DFT results

## gas-phase reaction ScBr → Sc + Br
PBE0-D3(BJ) results
remark: a ground state's spin is unsure
length of the Sc-Br bond to the dissociating ligand before dissociation: 2.406 Å
sum of Wiberg-Mayer bond orders to the leaving ligand: 1.03
relaxed force constant of the dissociating bond: 173 N/m
net Bader charge on the leaving group in the reactant: -0.70 e
electronic dissociation energy with fragments kept at their geometries in the reactant: 399 kJ/mol

## gas-phase reaction ScCp2Br → ScCp2 + Br
PBE0-D3(BJ) results
length of the Sc-Br bond to the dissociating ligand before dissociation: 2.529 Å
sum of Wiberg-Mayer bond orders to the leaving ligand: 0.78
relaxed force constant of the dissociating bond: 128 N/m
net Bader charge on the leaving group in the reactant: -0.72 e
electronic dissociation energy with fragments kept at their geometries in the reactant: 462 kJ/mol